Simulation summary

compound & space group & case & method & result \\
\hline
Ti$_{3}$SiO$_{8}$ & P2/m & -3.6% biaxial strain in (001), no Poisson relaxation & GFN1-xTB (tight binding) & effective mass of electrons 1.39 m₀ \\
MgHgSeTe & Pmm2 & - & PET-OMAD-S (machine-learned potential) & lowest q = 0 optical phonon frequency ν$_{opt}$ (minus sign if imaginary) 23.17 cm^-1 \\
RbAlO$_{2}$ & Fd-3m & - & PBEsol & Voigt–Reuss–Hill shear modulus 41.48 GPa; polycrystalline Young's modulus (Hill) 108.8 GPa; elastic tensor component C$_{11}$ 118.8 GPa; elastic tensor component C$_{12}$ 84.79 GPa; elastic tensor component C$_{44}$ 74.19 GPa \\
CSi$_{3}$ & R-3m & - & SevenNet-0 (machine-learned potential) & volume 14.3 Å³ per atom \\
CdHgAsCl & R3m & - & PBE & cell length a 4.547 Å; c 21.25 Å; theoretical density 5.544 g/cc; mean nearest-neighbour (NN) spacing 2.634 Å \\
WSTe & P-3m1 & - & LDA & calculated energy band gap 0.20 eV \\
ordered Sn$_{0.75}$Ge$_{0.25}$O$_{2}$ & P2 & +1% [010] uniaxial strain & MACE-MPA-0 (machine-learned potential) & volume 11.6 Å³ per atom \\
Mo$_{6}$CoAg & Pm-3 & -0.8% (001) biaxial strain & PBEsol & volume 14.7 Å³ per atom \\